Computed values

orthorhombic Al6Re (Cmcm, No. 63), vacancy-mediated Al self-diffusion jump, Al site 8f → equivalent site, d = 2.69 Å, fractional (Δx, Δy, Δz) = (0, 0, 0.3) by RPBE (remark: not checked against measurements) -> saddle-point energy relative to the initial state 0.41 eV
cubic Nb (Im-3m, No. 229), Pd solute–vacancy exchange jump into a neighboring Nb site, jump distance 2.86 Å, fractional displacement (0.5, 0.5, 0.5) by r²SCAN (remark: not checked against measurements) -> saddle-point energy relative to the initial state 1.16 eV